Computed values

| Crystal | Symmetry | System | Theory | Result |
|---|---|---|---|---|
| monoclinic Fe10 Si1 Sn1 | C2/m | - | PBEsol | net moment 1.65 μB per atom |
| tetragonal Al3 Co2 Fe1 | P4/mmm | (110) face, 8.0 Å film | r2SCAN | density of states within about 0.2 eV of the Fermi level 0.393 states/eV per atom; spin polarisation near the Fermi level -1.47 %; largest spin moment on one atom 2.614 μB |
| tetragonal Ca1 Co4 In6 | I-42m | (001) face, 9.5 Å film | vdW-DF-C09 | net moment 0.35 μB per atom |
| tetragonal Ag3 In1 Mg4 | P4/mmm | gallium dopant on an indium site, 1 in 4 | LDA | density of states within about 0.4 eV of the Fermi level 0.265 states/eV per atom |